Simulation summary

- NaCl-type LuS, (110) face, 11.3 Å thick layer: GGA-PBEsol (remark: doubtful) DOS within ~0.2 eV of EF 0.460 states/eV per atom
- In₃NPSb in P3m1, #156: r²SCAN DOS within ~0.2 eV of EF 0.175 states/eV per atom
- Pd in Fm-3m, (111) surface, 9.0 Å film: r²SCAN DOS within ~0.2 eV of EF 2.058 states/eV per atom
- CoFe, (001)-oriented slab, film thickness ~8 Å, {110}-oriented with respect to the parent cubic axes: r²SCAN DOS within ~0.2 eV of EF 0.558 states/eV per atom, spin polarization near the Fermi level -59.13 %, largest single-site spin moment (m_max) 3.068 μB
- WCu₅ in P6₃22, #182, (101̄0) face, 7.7 Å thick layer: SCAN DOS within ~0.2 eV of EF 0.700 states/eV per atom
- CaSi, (001) film, about 8 Å thick: WC DOS within ~0.2 eV of EF 0.495 states/eV per atom
- WGeSi in C2/m: WC DOS within ~0.2 eV of EF 0.189 states/eV per atom
- RuIrGaAl in P4mm, #99: GGA-PBEsol DOS within ~0.2 eV of EF 0.407 states/eV per atom, mean carrier speed at the Fermi energy 5.513 10⁵ m/s
- Mn2NiSi in I-4m2, (100) surface, 5.4 Å film: PW91 DOS within ~0.2 eV of EF 1.123 states/eV per atom, spin polarization near the Fermi level -2.20 %, largest single-site spin moment (m_max) 3.528 μB
- cubic PdSe₂, (001) face, 12.5 Å thick layer: rev-vdW-DF2 DOS within ~0.2 eV of EF 0.455 states/eV per atom
- IrCo6 in C2/m, (100) surface, 8.2 Å film: GGA-PBEsol DOS within ~0.2 eV of EF 1.113 states/eV per atom, spin polarization near the Fermi level -57.54 %, largest single-site spin moment (m_max) 1.754 μB
- TiNbO4 in I-4m2, (100) surface, 5.9 Å film: GGA-PBEsol DOS within ~0.2 eV of EF 0.350 states/eV per atom, spin polarization near the Fermi level 11.77 %, largest single-site spin moment (m_max) 0.056 μB